{"compound": "Si2H6* dissociation to 2 SiH3* on the Ni/Si termination of NiSi(111)", "method": "rev-vdW-DF2", "breaking Si–Si bond length in the transition state [angstrom]": 2.72, "ν_imag of the transition state (magnitude, slab frozen) [cm^-1]": 170, "net adsorbate charge at the transition state from Bader analysis [e]": 0.01, "ΔE_ZPE‡ for the forward reaction [eV]": -0.06}
{"compound": "SiH3SiH* dissociation to SiH3* + SiH* on Si-terminated MoSi2(112) (tetragonal phase)", "method": "rev-vdW-DF2", "breaking Si–Si bond length in the transition state [angstrom]": 2.67, "ν_imag of the transition state (magnitude, slab frozen) [cm^-1]": 77, "net adsorbate charge at the transition state from Bader analysis [e]": 0.00, "ΔE_ZPE‡ for the forward reaction [eV]": -0.03}
{"compound": "SiH3SiH2* fragmentation step giving SiH3* + SiH2* on an Ru(0001) slab", "method": "rev-vdW-DF2", "breaking Si–Si bond length in the transition state [angstrom]": 3.52, "ν_imag of the transition state (magnitude, slab frozen) [cm^-1]": 124, "net adsorbate charge at the transition state from Bader analysis [e]": 0.52, "ΔE_ZPE‡ for the forward reaction [eV]": -0.01}
{"compound": "SiH3SiHSiH3(ads) → SiH3SiH(ads) + SiH3(ads) on C49-TiSi2(021) (Si termination, a < c < b)", "method": "rev-vdW-DF2", "remark": "the saddle has no imaginary mode on a rigid slab", "breaking Si–Si bond length in the transition state [angstrom]": 2.67, "net adsorbate charge at the transition state from Bader analysis [e]": -0.52, "ΔE_ZPE‡ for the forward reaction [eV]": -0.04}